Formula	Space group	Case	Functional	Remark	Result	measured
tetragonal La2MnIr3P4	P-4m2, #115	-	DFT-r2SCAN	metallic, and in good metals electrons carry most of the heat	bulk over shear modulus 2.10; longitudinal sound speed 5.02 km/s; transverse sound speed 2.71 km/s; mean sound speed 3.03 km/s; Debye temperature 348 K; minimum lattice thermal conductivity 0.87 W/(m K)	-
rhombohedral RbBe2PuCl8	R-3, #148	-	r2SCAN+U	-	sizes of spin moments (with spin-orbit coupling, Pu) 4.58 μB; net spin moment (with spin-orbit coupling) 4.86 μB per formula unit	-
Ti2Mn2Ir2AlSi	P-4m2	-	DFT-r2SCAN	-	electrons per atom (filled shells, Ti 3d) 2.9; band centre from the Fermi level (filled shells, Ti 3d) -2.85 eV; electrons per atom (filled shells, Mn 3d) 6.1; band centre from the Fermi level (filled shells, Mn 3d) -1.66 eV; electrons per atom (filled shells, Ir 5d) 8.0; band centre from the Fermi level (filled shells, Ir 5d) -4.06 eV	-
tetragonal MgZr2In	I4/mmm, #139	-	DFT-r2SCAN	-	unscreened plasma energy of free electrons 3.25 eV; lowest plasmon 14.17 eV; sunlight absorbed by an opaque piece 45 %; daylight through a 10 nm film 27 %; mean interband ε2 from 800 to 2500 nm 33	-
monoclinic Na2CeScCl8	P2/m, #10	-	r2SCAN+U	-	mean Bader charge (Na) 0.89 e; mean Bader charge (Ce) 2.12 e; mean Bader charge (Sc) 2.04 e; mean Bader charge (Cl) -0.74 e	-
trigonal TaWMo	P3m1, #156	-	DFT-r2SCAN	-	calculated band gap with spin-orbit coupling 0.00 eV	-
orthorhombic Mn3C (trimanganese carbide)	Pnma, #62	-	DFT-r2SCAN	-	elastic constant (C11) 290 GPa; elastic constant (C12) 32.5 GPa; elastic constant (C13) 60.9 GPa; elastic constant (C22) 216 GPa; elastic constant (C23) 54.3 GPa; elastic constant (C33) 245 GPa	-
CrCo2Pt3	Cmmm	-	DFT-r2SCAN	-	states at the Fermi level 0.54 per eV per atom	-
tetragonal YbMnO4	I41/amd, #141	-	r2SCAN+U	-	states at Fermi level with spin-orbit coupling 1.51 per eV per atom	-
triclinic C24H22CoN8O4S2	P-1, #2	-	r2SCAN+rVV10	-	magnetisation 0.056 T	-
monoclinic BiTiSe2	C2/c, #15	-	DFT-r2SCAN	-	sizes of spin moments (with spin-orbit coupling, Ti) 0.25 μB	-
orthorhombic Sm3Co2Ge3	Cmcm, #63	-	DFT-r2SCAN	-	electrons per atom (filled shells, Sm 5d) 2.2; band centre from the Fermi level (filled shells, Sm 5d) -2.19 eV; electrons per atom (filled shells, Co 3d) 7.8; band centre from the Fermi level (filled shells, Co 3d) -1.92 eV; electrons per atom (filled shells, Ge 4s) 1.4; band centre from the Fermi level (filled shells, Ge 4s) -8.64 eV	-
tetragonal Ba2Mg3ZnGe4	P-4m2, #115	-	DFT-r2SCAN	-	interband ε2 (0.5 eV) 18; interband ε2 (0.75 eV) 11; interband ε2 (1 eV) 6.2; interband ε2 (1.25 eV) 5.3; interband ε2 (1.5 eV) 6.3; interband ε2 (2 eV) 13	-
C8H14CoO12	P-1	-	r2SCAN+U+rVV10	-	energy above hull 120 meV/atom; density 2.01 g/cm³	-
monoclinic Li5Co3O8	C2/m, #12	-	r2SCAN+U	-	distance to the next valence band of its spin 0.18 eV	-
monoclinic NiPt2Te6	C2/m, #12	-	r2SCAN+rVV10	-	permittivity at 633 nm (ε1) 5.1; permittivity at 633 nm (ε2) 22	-
tetragonal CaY2In3	P4/mmm, #123	-	DFT-r2SCAN	-	resistivity times mean free path along worst axis 21.8 ×10⁻¹⁶ Ω m²	-
Rh3PdSi2	Pmc21	-	DFT-r2SCAN	-	interband ε2 (0.5 eV) 68; interband ε2 (0.75 eV) 59; interband ε2 (1 eV) 51; interband ε2 (1.25 eV) 32; interband ε2 (1.5 eV) 24; interband ε2 (2 eV) 19	-
trigonal Ti3SBr4Cl3	P3, #143	-	r2SCAN+U+rVV10	-	effective density of valence states at 300 K 6.7e+20 per cm³; distance to the next valence band of its spin 0.03 eV; distance to the valence top of the other spin 1.10 eV	-
monoclinic La6BiAs3P2	C2/m, #12	-	r2SCAN+rVV10	-	states at Fermi level with spin-orbit coupling 0.08 per eV per atom	-
hexagonal EuMnOS	P63mc, #186	-	DFT-r2SCAN	-	energy above hull 0.0 meV/atom; cohesive energy 4.99 eV/atom; density 5.62 g/cm³	-
tetragonal NbPd14In	P4/mmm, #123	-	DFT-r2SCAN	-	nearest neighbours (Nb–Pd) 2.73 Å; nearest neighbours (Pd–Pd) 2.76 Å; nearest neighbours (Pd–In) 2.78 Å	-
SrZrP2	R-3m	-	DFT-r2SCAN	-	shear modulus 54.8 GPa; Young's modulus 134 GPa; Poisson ratio 0.22; density 4.32 g/cm³; hydrostatic bulk modulus 81.0 GPa; universal anisotropy index 0.67	-
rhombohedral Sc4ZnGa3	R-3m, #166	-	DFT-r2SCAN	-	mean Bader basin volume (Sc) 12.2 Å³; mean Bader basin volume (Zn) 22.3 Å³; mean Bader basin volume (Ga) 25.7 Å³	-
tetragonal Cs5In(P2Se6)2	P42/m, #84	-	r2SCAN+rVV10	-	energy above hull 0.0 meV/atom; cohesive energy 3.26 eV/atom; density 4.27 g/cm³	Cs5In(P2Se6)2 (tetragonal): density 4.196 g/cm³ (calculated from X-ray cell)
tetragonal Sc5Au4Zn	P4/mmm, #123	-	DFT-r2SCAN	-	permittivity at 633 nm (ε1) -2.5; permittivity at 633 nm (ε2) 7.6	-
hexagonal CaMn6GaGe5	P-6m2, #187	-	DFT-r2SCAN	-	log moment slope with log volume 1.34; hydrostatic bulk modulus 61.2 GPa	-
Ca2SnBi2	P63/mmc	119Sn Mössbauer spectrum	r2SCAN+rVV10	-	isomer shift against CaSnO3 or SnO2 (Sn) 2.65 mm/s; quadrupole splitting (Sn) -0.33 mm/s; field gradient Vzz (Sn) 4.04 ×10²¹ V/m²; field gradient's asymmetry (Sn) 0.00	-
triclinic Sr2RhIrO8	P-1, #2	-	DFT-r2SCAN	-	gap slope with pressure -11.9 meV/GPa; calculated gap slope with log volume 0.71 eV; calculated least direct gap slope with log volume 0.61 eV; hydrostatic bulk modulus 59.7 GPa	-
Ga2AmCl8	P2/c	-	r2SCAN+rVV10	-	other spins edge below the valence band top 3.88 eV; other spins edge above the conduction band bottom 0.16 eV	-
tetragonal NiIr3Si2	P-4m2, #115	193Ir Mössbauer effect	DFT-r2SCAN	-	mean isomer shift against Ir metal -0.06 mm/s	-
orthorhombic InSe2	Cmcm, #63	-	DFT-r2SCAN	-	states at the Fermi level 0.16 per eV per atom	-